PBE0-D3(BJ) on r2SCAN+rVV10 geometries gives the reaction Se-Se + H2S → Se-SH + H-Se of one molecule with one Se-Se bond in GeSe2 (amorphous) (d(Se–Se) = 2.34 Å, site selected for a low-lying TS, attacked Se (1 Se + 1 Ge), leaving Se (1 Se + 1 Ge, at 102° to the bond)) (remark: barely checked against measurements; a learned potential made the glass; other bonds change too; probably about 0.2 eV too low, to judge by coupled cluster on molecules) a transition-state energy (relative to the free gas and the empty glass) of 1.30 eV and an activation barrier (from the molecule's lowest state beside the bond) of 1.65 eV. PBE0-D3(BJ) on r2SCAN+rVV10 geometries predicts that the reaction Si-O + NH3 → Si-NH2 + H-O of one molecule with one Si-O bond in densified amorphous SiO2 (lowest found in a search over such bonds) (remark: barely checked against measurements; the glass is a bond-switching model; probably about 0.2 eV too low, to judge by coupled cluster on molecules) has a transition-state energy (relative to the free gas and the empty glass) of 0.21 eV. PBE0-D3(BJ) on r2SCAN+rVV10 geometries gives the reaction Se-Se + H2 → Se-H + H-Se of one molecule with one Se-Se bond in As2Se3 (amorphous) (representative 2.36 Å Se–Se bond, attacked Se with 1 Se + 1 As neighbours, leaving Se with 1 Se + 1 As at 108° to the bond) (remark: barely checked against measurements; a learned potential made the glass; other bonds change too; probably about 0.2 eV too low, to judge by coupled cluster on molecules) a transition-state energy (relative to the free gas and the empty glass) of 1.49 eV and an activation barrier (from the molecule's lowest state beside the bond) of 1.11 eV. r2SCAN on r2SCAN+rVV10 geometries gives the reaction S-S + HBr → S-Br + H-S of one molecule with one S-S bond in GeS2 (amorphous) (averaged over 3 representative bonds) (remark: barely checked against measurements; a learned potential made the glass; probably about 0.2 eV too low, to judge by coupled cluster on molecules; many such bonds gave no path; at some sites a higher saddle may lie on the way) a transition-state energy (relative to the free gas and the empty glass) of 1.53 eV and an activation barrier (from the molecule's lowest state beside the bond) of 1.59 eV. HSE06-D3(BJ)//r2SCAN+rVV10 gives the etch step (*N)2(*NH)Si(NH2) + HF(g) + HF(g) → (*N)2SiF(NH2)···*NH2 + HF(g) (HF adding across the Si-N back bond (to *NH), with a second HF as the proton's relay) on a-Si3N4 with 4.3 NH2/nm² and 4.3 NH/nm² (at the Si (initially N 1.71/1.71/1.81/1.85 Å), 1.16 nm² cell area) (remark: r2SCAN+rVV10 missed its lab check on barriers; a higher saddle may lie on the way; its edge-sharing tetrahedra may be unusually reactive; one patch of a glass that a learned potential made; one site of one small amorphous model; other bonds change too; the saddle covers only a later part of the step; the surface is metastable, as it has a lower form) a transition-state energy (relative to the separated reactants) of -0.56 eV.